non-crystalline In–Ga–Zn oxide with [In]:[Ga]:[Zn] = 1:4:1, Ga atom (bonded to 6 O; 3.46 Å from the defect) at interstitial H (charge -1; as a hydroxyl; nearest metals Ga at 2.4 Å, Ga at 2.5 Å, Ga at 2.6 Å, Ga at 3.0 Å and In at 3.1 Å)
functional: HSE06 on r2SCAN geometries
remark: such values missed their lab check; a learned potential made the glass; metals trap two of the electrons, and in HSE06 such forms are almost never as stable as charge +1
⁷¹Ga C_Q: -24.8 MHz

monoclinic ZrO2 (P21/c), C on O's site next to Sc on Zr's site, charge 0, spin 1/2, on the O site with 3 Zr at a mean 2.09 Å, about C1 symmetry, nucleus: Sc with 6 O at 2.07 to 2.26 Å and 1 C at 2.30 Å, part of the defect, 2.3 Å from the atom with the most spin
functional: PBEsol on HSE06 geometries
remark: this charge is never the stable one
net unpaired spin inside the atomic Voronoi polyhedron: 0.038 electrons

indium monoarsenide (F-43m, #216), compression ∥ [100], all other σ<sub>ij</sub> = 0
functional: PBEsol
compressive load per unit instantaneous area at 24% axial shortening: 4.44 GPa

(101) surface of α-cristobalite SiO<sub>2</sub> with 4.9 Q³ silanols per nm², reaction In-O-H* + InMe3 → In-O-InMe2* + CH4 (next cycle's ligand exchange; following O-H* + InMe3 → O-InMe2* + CH4 and then O-InMe2* + H2O → O-InMe(OH)* + CH4 and then O-InMe(OH)* + H2O → O-In(OH)2* + CH4; the grafted In is bonded to one O and one OH of the surface), computational cell spanning 1.63 nm^2
functional: HSE06-D3(BJ)//r2SCAN+rVV10
remark: not checked against measurements; other bonds change too; the reference surface relaxed to a lower form; the starting fragment isn't quite the equation's
reaction energy with reactants and products at infinite separation: -1.81 eV
energy of reaction with all products still adsorbed, relative to the isolated reactants: -2.02 eV
gaseous product desorption energy: 0.21 eV

a-HfAl<sub>2</sub>O<sub>5</sub>, one Ar atom, at one cell's bottleneck, in a ring of 4 Al, 1 Hf and 5 O atoms, centred 1.89 Å from the nearest atom of the undisturbed glass, closest contact Ar to Al 2.35 Å, at the transition state
functional: r2SCAN+rVV10
remark: a learned potential made the glass; bonds of the glass change; one of the path's saddles is unconfirmed, so the barrier may be too low
Bader atomic charge Q(Ar): -0.11 e
maximum displacement magnitude among the glass matrix atoms: 1.92 angstrom
distortion energy of the glass matrix: 2.06 eV
residual strain energy after gas removal: 0.43 eV

P42/nmc-phase Hf<sub>0.75</sub>Zr<sub>0.25</sub>O<sub>2</sub> whose cation sites are 6.25% Ca and whose O sites are 3.12% vacant, the vacancies compensating the dopant, fully relaxed, single Hf<sub>23</sub>Zr<sub>7</sub>Ca<sub>2</sub>O<sub>62</sub> SQS
functional: r2SCAN+rVV10
remark: this method missed its lab check; the tetragonal cell is distorted, and is tetragonal only on average; linear only in small fields
orientationally averaged static dielectric constant, clamped cell: 30.8
lowest principal static dielectric constant at constant strain: 25.9
intermediate principal static dielectric constant at constant strain: 28.4
largest principal low-frequency dielectric constant, clamped (fixed strain): 38.1

an extra Fe atom in hydrogenated amorphous silicon carbonitride (SiCN:H) with 39% H, charge 0, mean over cells' lowest sites
functional: r2SCAN
remark: this method missed its lab check; the glass is a bond-switching model
nearest-neighbor distance of Fe: 1.73 angstrom

TiTaN<sub>2</sub> (I4<sub>1</sub>/amd, #141), Ti-site Si (Si<sub>Ti</sub>), ordered phase of the alloy
functional: r2SCAN
partial charge on silicon from Bader analysis: 3.06 e
Si site moment, m(Si): 0 μB
Ω<sub>rel</sub>: -1.6 Å^3
shortest Si-N interatomic distance: 1.89 angstrom

the reactant complex of the gas-phase protolysis Ta(CH3)3Cl2 + CH3C(O)OH → Ta(CH3C(O)O)(CH3)2Cl2 + CH4, singlet
functional: ωB97M-V//ωB97X-D3(BJ)
remark: not checked against measurements
enthalpy relative to the separated reactants at 298 K: -45.8 kJ mol⁻¹

short-circuited W(110)/Hf<sub>0.5</sub>Zr<sub>0.5</sub>O<sub>2</sub>(001)/W(110) capacitor with a polar Pca2_1 film, thickness 8 cation layers, ordered alloy, in-plane biaxial strain -2%, bcc-W strained to the film's lattice, single domain, abrupt interfaces, cubic fluorite as the polarization reference
functional: RPBE on r2SCAN+rVV10 geometries
remark: not checked against measurements
electric field in the film perpendicular to the interfaces (positive in the polarisation direction): 2.1 MV/cm

bare anatase TiO2(101), surface Ti atom (bonded to 5 O, and to F of the adsorbate; 0.6 Å below the adsorbate-free surface's top heavy atom) beside reacted SiF4 (split into F3Si (on O and Ti) and F (on Ti)), coverage 0.86 per nm²
functional: r2SCAN on r2SCAN+rVV10 geometries
remark: other products may be lower
Ti Bader charge (ground state): 2.37 e

cubic Sc2O3 (Ia-3), Ge migration by the interstitial mechanism, path: the lowest for long-range travel, charge 0
functional: r2SCAN
remark: a rival form or path lies close; not checked against measurements
migration energy E<sub>m</sub> at ΔV/V<sub>0</sub> = -1.5% (hydrostatic): 1.470 eV
migration energy E<sub>m</sub> at ΔV/V<sub>0</sub> = +1.5% (hydrostatic): 1.299 eV
E<sub>m</sub> at -2% biaxial (001) in-plane strain, most favourable orientation: 1.233 eV
diffusion barrier for the most favourable orientation under uniaxial [110] loading, strain -1%: 1.313 eV
diffusion barrier for the most favourable orientation under uniaxial [110] loading, strain +1%: 1.333 eV

the transition state in the aqueous cleavage of the Cd-Se bond of Cd(OH)(H2O)2-SeH (a cluster model of CdSe) by H3PO4, 3 further explicit waters, etchant at 1 mol/L, direct path with no adduct; at this point: 2 Cd-O bonds form and Cd-Se breaks
functional: B3LYP-D4/C-PCM
Cd(central)–Se(leaving) bond length: 3.315 angstrom
modulus of the imaginary frequency ω<sub>i</sub>: 66 1/cm

zinc-blende InP (F-43m), In on P's site, in its lowest form at each charge
functional: r2SCAN
remark: the spin is unsure
(+/0) thermodynamic transition level above the valence band edge: 0.50 eV
shift per unit pressure of the (+1/0) defect level measured from the valence band edge, E<sub>T</sub> − E<sub>V</sub>: -9 meV/GPa
linear pressure coefficient of E<sub>CBM</sub> − ε(+1/0): 94 meV/GPa

bare amorphous InGaZnO4, C atom (bonded to 3 H and C; one of 2 alike) of intact adsorbed iPrOH, coverage 0.86 per nm²
functional: r2SCAN ΔSCF on r2SCAN+rVV10 geometries
remark: not checked against measurements; one small patch, and a learned potential made the glass
C 1s chemical shift with respect to C bonded to 3 H and C in isopropyl alcohol vapor, averaged over 2 atoms: -0.01 eV
initial-state part of the C 1s shift (relative to C bonded to 3 H and C in gaseous iPrOH, a mean over 2 such atoms): 1.12 eV
final-state (screening) part of the C 1s shift (relative to C bonded to 3 H and C in gaseous iPrOH, a mean over 2 such atoms): -1.13 eV

the reaction N2H4* → NH2NH* + H* on Ru(10-15) precovered with 5.9 C2H5 per nm², 1.35 nm² cell
functional: r2SCAN+rVV10//rev-vdW-DF2
remark: the same calculation in rev-vdW-DF2 missed its lab check on clean surfaces' barriers; the layer has a lower arrangement that the search missed; the barrier may be too high, as the path starts above the reactants' lowest state; the search may have missed a lower arrangement of the layer; any barrier to entering the layer is left out
apparent activation barrier, referenced to the gas-phase reactant: -0.43 eV